{"compound": "the reaction CH3OH* → CH2OH* + H* on Ir(211) precovered with 1.6 (MeCp) per nm²", "system": "1.82 nm² cell", "method": "RPBE//rev-vdW-DF2", "remark": "any barrier to entering the layer is left out", "apparent activation energy relative to the gas-phase reactant [eV]": 0.58}
{"compound": "the reaction N2H4* → NH2NH* + H* on Ru(10-15) precovered with 1.8 (Cp) per nm²", "system": "1.69 nm² cell", "method": "r2SCAN+rVV10//rev-vdW-DF2", "remark": "the same calculation in rev-vdW-DF2 missed its lab check on clean surfaces' barriers; any barrier to entering the layer is left out", "apparent activation energy relative to the gas-phase reactant [eV]": -1.21}
{"compound": "reaction SiH3N(CH3)2* → N(CH3)2* + SiH3* on Si-terminated PtSi(011) (axes b < a < c) precovered with 6.3 Cl per nm²", "system": "slab area 1.58 × 10⁻¹⁴ cm² per cell", "method": "RPBE//rev-vdW-DF2", "remark": "the surface itself rearranges", "apparent activation energy relative to the gas-phase reactant [eV]": 2.63}
{"compound": "the reaction Rh(CH2CHCHCH2)(Cp)* → Rh(CH2CHCHCH)(Cp)* + H* on Rh(100)", "method": "rev-vdW-DF2", "remark": "this method missed its lab check; it probably has a faster way to split", "apparent activation energy relative to the gas-phase reactant [eV]": -3.28}
{"compound": "the reaction WBr5* → WBr4* + Br* on Si-terminated tetragonal WSi2(112) precovered with 7.2 H per nm²", "system": "1.24 nm² cell", "method": "rev-vdW-DF2", "remark": "this method missed its lab check on clean surfaces' barriers; the layer rearranges into a higher form than its reference, and a lower one may exist; any barrier to entering the layer is left out; the top lies below the separated reactants or products", "apparent activation energy relative to the gas-phase reactant [eV]": -1.89}
{"compound": "reaction Mo(PhEt)2* → Mo(PhEt)* + PhEt* on Mo(110) precovered with 4.6 NH per nm²", "system": "1.75 nm² cell, PhEt: ethylbenzene", "method": "RPBE//rev-vdW-DF2", "remark": "the path may rise further; any barrier to entering the layer is left out; only an estimate, as no saddle converged", "apparent activation energy relative to the gas-phase reactant [eV]": 2.48}
{"compound": "SiCl2SiCl3–Cl bond-breaking step Si2Cl6* → SiCl2SiCl3* + Cl* on Si-terminated C54-TiSi2(111) with 8.8 Cl nm⁻² preadsorbed", "system": "slab area 1.36 × 10⁻¹⁴ cm² per cell", "method": "optB88-vdW//rev-vdW-DF2", "remark": "the same calculation in rev-vdW-DF2 missed its lab check on clean surfaces' barriers; the layer has a lower arrangement that the search missed; the surface itself rearranges; counts from the reactant's rearranged layer; the search may have missed a lower arrangement of the layer; may include a further rebuilding of the surface", "apparent activation energy relative to the gas-phase reactant [eV]": 1.28}
{"compound": "reaction Si2H6* → SiH3SiH2* + H* on Si-terminated NiSi2(111) precovered with 1.7 PF3 per nm²", "system": "slab area 1.15 × 10⁻¹⁴ cm² per cell", "method": "RPBE//rev-vdW-DF2", "apparent activation energy relative to the gas-phase reactant [eV]": 0.89, "transition-state energy relative to that on the clean surface, both referenced to the gas phase [eV]": 0.01}
{"compound": "H elimination from adsorbed H2O to adsorbed OH on Si-terminated IrSi(011) (lattice axes b < a < c) carrying 15.3 preadsorbed Si/nm²", "system": "slab area 1.57 × 10⁻¹⁴ cm² per cell", "method": "RPBE//rev-vdW-DF2", "remark": "the layer is metastable", "apparent activation energy relative to the gas-phase reactant [eV]": 0.11, "transition-state energy relative to that on the clean surface, both referenced to the gas phase [eV]": 0.16}
{"compound": "reaction Mo(C6H6)2* → Mo(cyclo[CCHCHCHCHCH])(C6H6)* + H* on Si-terminated hexagonal MoSi2(10-11)", "method": "optB88-vdW//rev-vdW-DF2", "remark": "the same calculation in rev-vdW-DF2 missed its lab check", "apparent activation energy relative to the gas-phase reactant [eV]": -0.09}
{"compound": "reaction Cu(P(CH3)3)(acac)* → Cu(CH3C(O)CHC(CH2)O)(P(CH3)3)* + H* on Al-terminated θ-CuAl2(001) precovered with 15.9 Al per nm²", "system": "1.83 nm² cell, acac: acetylacetonate", "method": "r2SCAN+rVV10//rev-vdW-DF2", "remark": "the same calculation in rev-vdW-DF2 missed its lab check on clean surfaces' barriers; the surface itself rearranges", "apparent activation energy relative to the gas-phase reactant [eV]": -1.97}
{"compound": "splitting of surface-bound SiH2Cl2 into adsorbed SiHCl2 and one hydrogen adatom on the silicon-terminated (10-12) face of TaSi2 precovered with 6.5 iodine atoms per square nanometer", "system": "slab area 1.53 × 10⁻¹⁴ cm² per cell", "method": "rev-vdW-DF2", "remark": "this method missed its lab check on clean surfaces' barriers; the barrier may be too high, as the path starts above the reactants' lowest state; the layer rearranges into a higher form than its reference, and a lower one may exist; the search may have missed a lower arrangement of the layer", "apparent activation energy relative to the gas-phase reactant [eV]": 2.32}
{"compound": "the reaction Ni(CH2CHCH2)2* → Ni(CH2CHCH2)* + CH2CHCH2* on Ni/Si-terminated NiSi(111) precovered with 5.2 I per nm²", "system": "1.16 nm² cell", "method": "optB88-vdW//rev-vdW-DF2", "remark": "the same calculation in rev-vdW-DF2 missed its lab check on clean surfaces' barriers; the saddle has no imaginary mode on a rigid slab; the surface itself rearranges", "apparent activation energy relative to the gas-phase reactant [eV]": -0.65, "transition-state energy relative to that on the clean surface, both referenced to the gas phase [eV]": 1.93}
{"compound": "reaction Co(iPr-amd)2* → Co(CH3CH(CH2)NC(CH3)NCH(CH3)CH3)(iPr-amd)* + H* on Co/Si-terminated CoSi(100) precovered with 0.6 iPr-amd per nm²", "system": "1.56 nm² cell, iPr-amd: N,N'-diisopropylacetamidinate", "method": "rev-vdW-DF2", "remark": "this method missed its lab check on clean surfaces' barriers; the barrier may be far too high, as the path may not begin at the reactant's lowest pose", "apparent activation energy relative to the gas-phase reactant [eV]": -1.49}
{"compound": "reaction SiHCl3* → SiCl3* + H* on Si-terminated CoSi2(111) precovered with 6.3 CH2CHCH2 per nm²", "system": "slab area 1.12 × 10⁻¹⁴ cm² per cell", "method": "optB88-vdW//rev-vdW-DF2", "remark": "the same calculation in rev-vdW-DF2 missed its lab check on clean surfaces' barriers; the barrier may be too high, as the path starts above the reactants' lowest state; the surface itself rearranges; the layer rearranges into a higher form than its reference, and a lower one may exist; the search may have missed a lower arrangement of the layer; the barrier may be too low, as DFT didn't follow the whole path", "apparent activation energy relative to the gas-phase reactant [eV]": 1.47}
{"compound": "the reaction ScCp3* → ScCp2* + (Cp)* on Al/Sc-terminated Al3Sc(111) precovered with 6.9 H per nm²", "system": "2.03 nm² cell", "method": "r2SCAN+rVV10//rev-vdW-DF2", "remark": "the same calculation in rev-vdW-DF2 missed its lab check on clean surfaces' barriers; the surface itself rearranges; the search may have missed a lower arrangement of the layer; any barrier to entering the layer is left out; only an estimate, as no saddle converged", "apparent activation energy relative to the gas-phase reactant [eV]": -0.65}
{"compound": "RuF5* ⟶ RuF4* + F* on a 11.2 nm⁻² F-precovered, Al-terminated RuAl(100) surface", "system": "slab area 1.07 × 10⁻¹⁴ cm² per cell", "method": "rev-vdW-DF2", "remark": "this method missed its lab check on clean surfaces' barriers; the surface itself rearranges; the layer rearranges into a higher form than its reference, and a lower one may exist; any barrier to entering the layer is left out", "apparent activation energy relative to the gas-phase reactant [eV]": -4.43}
{"compound": "reaction AlI3* → AlI2* + I* on Al-terminated γ-TiAl(110) precovered with 8.8 Cl per nm²", "system": "slab area 1.37 × 10⁻¹⁴ cm² per cell", "method": "r2SCAN+rVV10//rev-vdW-DF2", "remark": "the same calculation in rev-vdW-DF2 missed its lab check on clean surfaces' barriers; the layer has a lower arrangement that the search missed; the surface itself rearranges; the layer rearranges into a higher form than its reference, and a lower one may exist; the search may have missed a lower arrangement of the layer; may include a further rebuilding of the surface; the layer is metastable; any barrier to entering the layer is left out; the slab's lower magnetic state isn't used", "apparent activation energy relative to the gas-phase reactant [eV]": -0.87}
{"compound": "MoF6* ⟶ MoF5* + F* on a 14.8 nm⁻² F-precovered, Si-terminated Mo3Si(110) surface", "system": "slab area 1.35 × 10⁻¹⁴ cm² per cell", "method": "rev-vdW-DF2", "remark": "this method missed its lab check on clean surfaces' barriers; the layer has a lower arrangement that the search missed; the saddle has no imaginary mode on a rigid slab; the surface itself rearranges; the layer rearranges into a higher form than its reference, and a lower one may exist; may include a further rebuilding of the surface; any barrier to entering the layer is left out", "apparent activation energy relative to the gas-phase reactant [eV]": -0.02}